Calculated properties

formula, symmetry, case, functional, remark, result
trigonal CsSb(PO4)2, "P-3, #147", "H at an interstitial site, growth conditions giving the lowest defect formation energy", r2SCAN with HSE06 band edges, -, formation energy with Fermi level in mid gap 0.53 eV
monoclinic Cu2CdSnTeSe3, "Cm, #8", "Pr-for-Cd substitution, growth conditions giving the lowest defect formation energy", r2SCAN+rVV10 with HSE06 band edges, -, formation energy with Fermi level at valence band top (charge +1) 1.07 eV; formation energy with Fermi level at valence band top (charge 0) 1.66 eV; formation energy with Fermi level at valence band top (charge -1) 2.96 eV
trigonal Ca2In2S5 (calcium indium sulfide), "P-3m1, #164", -, r2SCAN+rVV10, -, exfoliation energy 16.7 meV/Å²; exfoliation energy 26 meV/atom; layer ionisation energy 5.89 eV; layer electron affinity 4.54 eV; layer thickness between outermost nuclei 13.18 Å
Cu3SbS4, Pmn21, "Mg on Cu's site, site 4b at 0.25 0.33 0.5, in the growth that favours it most", r2SCAN with HSE06 band edges, further charges may be stable, formation energy with Fermi level in mid gap 0.61 eV
monoclinic HgSn3SbP, "P21/m, #11", "(10-1) facet, top layer Hg, then Sn", r2SCAN+rVV10, -, work function 3.99 eV
(ZnxMg1−x)2PN3 (x = 0.1), "Cmc21, #36", substitutionally disordered alloy, HSE, -, calculated band gap with spin-orbit coupling 4.92 eV; least direct gap at the points calculated 5.80 eV; calculated gap bowing 0.68 eV
hafnia, -, "interstitial Ti diffusion, polar orthorhombic, doubly positive, unpaired electrons: 2", r²SCAN, "r2SCAN's barrier changed by +0.40 eV from the smaller supercell to the larger, so it may not be converged in the cell's size; If the spin changes on the way, to 0 unpaired electrons, the barrier in r2SCAN could be as low as 2.57 eV; this method missed its lab check", migration barrier (along [0 0 1]) 2.77 eV
tetragonal praseodymium oxybromide, "P4/nmm, #129", Mg-for-Pr substitution, r2SCAN+rVV10 with HSE06 band edges, -, zero phonon line (electron capture at charge 0) 4.81 eV; relaxation energy (electron capture at charge 0) 1.23 eV; mean phonon energy (electron capture at charge 0) 34 meV; lower bound on the Huang Rhys factor (electron capture at charge 0) 35.9; classical barrier to nonradiative capture (electron capture at charge 0) 2.62 eV; emission peak if radiative (electron capture at charge 0) 3.59 eV
gallium nitride, -, C-Sc pair (C_Ga–Sc_Ga), r²SCAN, -, transition level above valence band (+2/+1) -0.09 eV; transition level above valence band (+1/0) 2.49 eV
orthorhombic Rb4Mg3H10 (rubidium magnesium hydride), "Cmce, #64", Cu at an interstitial site, r2SCAN with HSE06 band edges, further charges may be stable, transition level above valence band (+3/+1) 0.64 eV; transition level below conduction band (+3/+1) 3.83 eV; transition level above valence band (+1/0) 3.46 eV; transition level below conduction band (+1/0) 1.00 eV; transition level above valence band (0/-1) 3.58 eV; transition level below conduction band (0/-1) 0.88 eV
AgBi2F12, P-1, "(101) surface, ending in F over F and F", r2SCAN+rVV10, -, moment within spheres of topmost atoms (Ag) 0.58 μB
layered perovskite Sr2RuO4, I4/mmm, dilute Si solute, r²SCAN, it replaces Ru, heat of solution at saturation 1.81 eV; change of volume -10.6 Å³ per solute atom
cubic PdBe5 intermetallic, "F-43m, #216", "(100) facet, top layer half a layer of Be, then 2 Be", r²SCAN, -, tensile surface stress averaged over directions 0.4 N/m
antifluorite lithium oxide, -, "vanadium-for-Li substitution, growth conditions giving the lowest defect formation energy", r2SCAN with HSE06 band edges, -, formation energy with Fermi level at valence band top (charge +4) -5.55 eV; formation energy with Fermi level at valence band top (charge +3) -5.46 eV; formation energy with Fermi level at valence band top (charge +2) -4.32 eV; formation energy with Fermi level at valence band top (charge +1) -0.76 eV; formation energy with Fermi level at valence band top (charge 0) 3.97 eV; formation energy with Fermi level at valence band top (charge -1) 9.73 eV
zinc telluride, -, "H at an interstitial site, growth conditions giving the lowest defect formation energy", r2SCAN+rVV10 with HSE06 band edges, -, formation energy with Fermi level at valence band top (charge +1) 1.27 eV; formation energy with Fermi level at valence band top (charge -1) 3.30 eV
rhombohedral BiSc(BO3)2, "R-3, #148", Bi vacancy defect, r2SCAN with HSE06 band edges, -, zero phonon line (electron capture at charge -2) 3.82 eV; relaxation energy (electron capture at charge -2) 1.40 eV; mean phonon energy (electron capture at charge -2) 86 meV; lower bound on the Huang Rhys factor (electron capture at charge -2) 16.3; classical barrier to nonradiative capture (electron capture at charge -2) 1.05 eV; emission peak if radiative (electron capture at charge -2) 2.42 eV
silicon, -, B-Pt pair (B_Si–Pt_Si), HSE, -, binding energy (positive if they attract) (Fermi level at the valence band's top) 0.65 eV; binding energy (positive if they attract) (Fermi level at mid-gap) 0.24 eV; binding energy (positive if they attract) (Fermi level at the conduction band's bottom) -0.21 eV; binding energy (positive if they attract) (between neutral defects) 0.81 eV
YMgInS4, Imma, self-trapped electron, r²SCAN, no self-trapped carrier was found, trapping energy 0.00 eV
monoclinic Rb2TbScTe4 (rubidium terbium scandium telluride), "P2/m, #10", "N-for-Te substitution, 2m site (0.24, 0, 0.7), most favorable growth conditions for the defect", r2SCAN+rVV10 with HSE06 band edges, -, formation energy with Fermi level in mid gap 1.90 eV
(SrxCa1−x)2SiO4 (x = 0.375), "P21/c, #14", substitutionally disordered alloy, r²SCAN, -, formation energy -3.29 eV/atom
τ-MnAl, P4/mmm, dilute Ga solute, r²SCAN, it replaces Al; with a chemical potential of -0.6 eV for the replaced atom, heat of solution from its element -0.43 eV
trigonal GaGeO3, "P-31m, #162", "(0001) facet, top layer Ge, then 3 O, from the bulk band edges", HSE, -, electron affinity 3.02 eV
tetragonal tin monoxide, "P4/nmm, #129", "interstitial Cl diffusion, tetragonal, singly positive", r²SCAN, -, migration barrier (within the (0 0 1) plane) 1.03 eV; upper bound on the migration barrier (in all three dimensions) 2.76 eV
Ru2VGa, Fm-3m, "(111) surface, ending in half a plane of Ga over Ru", r²SCAN, -, work function 4.56 eV
tetragonal ordered ZnSe0.5S0.5, "P-4m2, #115", Ce-for-Zn substitution, r2SCAN with HSE06 band edges, -, emission width at 300 K (hole capture at charge 0) 0.28 eV
aluminum nitride, -, Mg-H pair (Mg_Al–H_i), r²SCAN, -, binding energy (positive if they attract) (Mg_Al(0) + H_i(+1) → Mg_Al–H_i(+1)) 0.65 eV; binding energy (positive if they attract) (Mg_Al(-1) + H_i(+1) → Mg_Al–H_i(0)) 1.14 eV; binding energy (positive if they attract) (Mg_Al(-1) + H_i(-1) → Mg_Al–H_i(-2)) -0.40 eV
tetragonal Ca2Cu6P5 (calcium copper phosphide), "I4/mmm, #139", "(107) facet, top layer Cu, then CuP", r²SCAN, -, outer atoms move out from slab middle (Cu) -0.60 Å
C4H20MnN4O18V6, P-1, "(010) surface, ending in O over H and OH2, from the bulk band edges", HSE, -, ionization potential 6.75 eV
orthorhombic Ba4PtTi2O10 (barium platinum titanium oxide), "Cmce, #64", "O vacancy defect, 8f site at (0, 0.23, 0.35)", r2SCAN with HSE06 band edges, further charges may be stable, unpaired electrons (charge +2) 0.00; unpaired electrons (charge +1) 1; unpaired electrons (charge 0) 0.00
monoclinic Y3Ni4Al2 intermetallic, "C2/m, #12", "(010) facet, top layer Y3Ni4Al2, then Y3Ni4Al2", r²SCAN, -, work function 3.78 eV
Cd4Te2SeS, I-42m, "F on S's site, in the growth that favours it most", r2SCAN+rVV10 with HSE06 band edges, -, formation energy with Fermi level at valence band top (charge +1) 0.03 eV; formation energy with Fermi level at valence band top (charge -1) 2.47 eV
WS1.744O0.256, R3m, random alloy, r2SCAN+rVV10, -, mean nearest neighbour distances (W–S) 2.40 Å; mean nearest neighbour distances (W–O) 2.06 Å